Simulation summary

[DFT-HSE06] Rb2MnHgCl6(11-20) in No. 148, 10.9 Å film (remark: not the ground state): total magnetic moment per atom = 0.50 μB per atom
[DFT-r2SCAN] Fe3B in Pnma, (010) surface, 6.5 Å film: total magnetic moment per atom = 1.98 μB per atom
[HISS] Rb2RuI6(111) in No. 225, 19.1 Å film: total magnetic moment per atom = 0.22 μB per atom
[DFT-PBEsol] MgNi3(0001) in No. 194, 8.2 Å film (remark: doubtful): total magnetic moment per atom = 0.34 μB per atom
[DFT-HSE06] Ru7Co in No. 187: total magnetic moment per atom = 0.32 μB per atom
[DFT-PBEsol] FeCu2Al4(0001) in No. 166, 19.7 Å film: total magnetic moment per atom = 0.07 μB per atom
[DFT-PBEsol] Mn2Fe5Al(100) in No. 139, 5.8 Å film (remark: doubtful): total magnetic moment per atom = 1.22 μB per atom
[DFT-HSE06] Nb4MnRuIr6 in C2/m: total magnetic moment per atom = 0.22 μB per atom